Simulation summary

With r2SCAN+rVV10, we obtain for a Si atom (bonded to 3 C and N) of intact adsorbed SiMe3(NMe2) on F-terminated Si(100)-(2×1) (one F per dimer atom) (coverage 0.85 per nm²) a shortest Si–C bond length of 1.86 Å, a maximum Si–C bond length of 1.87 Å, an interatomic distance between bonded Si and N atoms of 1.89 Å and a height h above the top non-H atom of the adsorbate-free slab of 1.6 Å.
Calculations on CH3CNCH2/RhAl(110) with mixed Al/Rh termination with RPBE//rev-vdW-DF2 (remark: the same calculation in rev-vdW-DF2 missed its lab check) yield a formation energy E_f with respect to gaseous CH4, NH3 and H2 of 4.99 eV.
Calculations on ScCl (space group R-3m) with RPBE//rev-vdW-DF2 (remark: not checked against measurements; open d shells are described poorly without a U) yield a ΔHf(298 K) from Sc(s) and Cl2(g, 1 bar), harmonic approximation of -1.358 eV per atom.
Calculations on one H2O molecule on free-standing monolayer 1H-WSe2 with two Se vacancies, one in each face and as close as they can be (dissociated and chemisorbed) with r2SCAN+rVV10 (remark: one such state, which may not be the lowest) yield a distance dCM along the surface normal from the sheet's mid-plane to the centre of mass of 0.77 Å, an in-plane radial distance r of the center of mass from the defect center of 0.01 Å, a Bader charge of the molecule's atoms together of -1.78 e, a shortest O(molecule)–W(sheet) distance of 2.01 Å, a shortest H(molecule)–W(sheet) distance of 1.77 Å and a longest O-H distance between the molecule's formerly bonded atoms of 2.400 Å.